First-principles data

When an unsupported 8-cation-layer Hf₀.₅Zr₀.₅O₂ (011) slab cleaved from the monoclinic P21/c phase (alternating Hf/Zr layers, coverage of 1 HCl per 38 Å² surface cell on each side) is calculated with r2SCAN+rVV10 (remark: not checked against measurements; sensitive to the arrangement of H; the k-mesh can miss a band edge), the electron affinity from the bulk band edge for the surface with the higher vacuum level is 3.77 eV and the E_vac − E_CBM(bulk) at the face with the lower vacuum level is 3.67 eV.

We ran one-shot HSE06 on r2SCAN+rVV10 orbitals and geometries on a freestanding (100)-oriented rutile GeO₂ (P42/mnm) film 6 cation layers thick (2×2 in-plane cell, uptake of 3 HF per face per 51 Å²) (remark: not checked against measurements; sensitive to the arrangement of H; the k-mesh can miss a band edge) and found that its electron affinity from the bulk band edge for the surface with the higher vacuum level is 5.67 eV and its E_vac − E_CBM(bulk) at the face with the lower vacuum level is 5.14 eV.

We ran one-shot HSE06 on r2SCAN+rVV10 orbitals and geometries on a freestanding (101)-oriented tetragonal ZrO₂ (P42/nmc) thin film with a thickness of 8 cation layers (Miller indices refer to a 3.6 × 3.6 × 5.2 Å cell, 4 O per 45 Å² cell on each surface replaced by 2 F each) (remark: not checked against measurements; it may have no barrier to the lower form; only metastable; the k-mesh can miss a band edge) and found that its E_vac − E_CBM(bulk) at the face with the lower vacuum level is 3.24 eV.

We ran one-shot HSE06 on r2SCAN+rVV10 orbitals and geometries on a free-standing (110) film of 4 cation layers cut from rutile (P42/mnm) SnO2 (2×1 cell, with 2 NH3 taken up on each face per 43 Å² cell) (remark: not checked against measurements; sensitive to the arrangement of H; the k-mesh can miss a band edge) and found that its electron affinity (EA) based on the bulk conduction band edge, averaged over the top and bottom surfaces is 3.60 eV.

When a free-standing (112) film of 8 cation layers cut from tetragonal (P42/nmc) HfO2 (indexed on a 3.6 × 3.6 × 5.2 Å cell, with 1 × (O added as a peroxide) on each face per 36 Å² cell) is calculated with HSE06 on r2SCAN+rVV10 geometries (remark: not checked against measurements; the k-mesh can miss a band edge), the electron affinity (EA) based on the bulk conduction band edge, averaged over the top and bottom surfaces is 2.07 eV.

We ran one-shot HSE06 on r2SCAN+rVV10 orbitals and geometries on a freestanding (110)-oriented rutile TiO₂ (P42/mnm) film 6 cation layers thick (2x1 cell, bare film, Zn-doped at 1 Ti sites with 1 O vacancy, cell area 38 Å², dopants in the 2nd cation layer) (remark: not checked against measurements; one-shot gaps come out too wide in this compound; the k-mesh can miss a band edge) and found that its surface electron affinity on the side of the slab closer to the dopants is 4.83 eV, its χ (surface far from the dopants) is 4.35 eV and its calculated E_gap (counting any surface states) is 3.9 eV.

When a free-standing (100) film of 8 cation layers cut from rock salt (Fm-3m) AlN (2×2 cell, with 2 HF taken up on each face per 32 Å² cell) is calculated with r2SCAN+rVV10 (remark: not checked against measurements; it may have no barrier to the lower form; sensitive to the arrangement of H; only metastable; the k-mesh can miss a band edge), the electron affinity (EA) based on the bulk conduction band edge, averaged over the top and bottom surfaces is 2.29 eV.